When valence-band holes in PtN$_{2}$S$_{2}$ (#12) is calculated with r2SCAN + spin-orbit coupling, the Seebeck coefficient (1e+18 cm⁻³ doping, 300 K) is 794 μV/K, the Seebeck coefficient (1e+19 cm⁻³ doping, 300 K) is 596 μV/K, the Seebeck coefficient (1e+20 cm⁻³ doping, 300 K) is 397 μV/K and the Seebeck coefficient (1e+21 cm⁻³ doping, 300 K) is 196 μV/K.
When valence-band holes in Cu$_{2}$CdSiSe$_{2}$S$_{2}$ (#42) is calculated with r2SCAN + spin-orbit coupling (remark: The undoped crystal's own electrons and holes change the coefficient by 10 μV/K or more up to 10¹⁸ per cm³ at 900 K, and the second set's often at heavier doping and lower temperature too. Those values hang on the gap, and on giving electrons and holes the same relaxation time. r2SCAN usually makes a gap too narrow. HSE06 gives these bands a gap of 1.86 eV), the Seebeck coefficient (1e+18 cm⁻³ doping, 300 K) is 607 μV/K, the Seebeck coefficient (1e+19 cm⁻³ doping, 300 K) is 412 μV/K, the Seebeck coefficient (1e+20 cm⁻³ doping, 300 K) is 235 μV/K and the Seebeck coefficient (1e+21 cm⁻³ doping, 300 K) is 116 μV/K.